Simulation summary

crystal; method; remark; Ea relative to separately adsorbed reactants [eV]
reaction Ru(EtCp)2* + O* → Ru(EtCp)* + cyclo[C(CH2CH3)(O)CHCHCHCH]* on Ru(0001); optB88-vdW//rev-vdW-DF2; "the same calculation in rev-vdW-DF2 missed its lab check; the path may rise further; only an estimate, as no saddle converged"; 1.21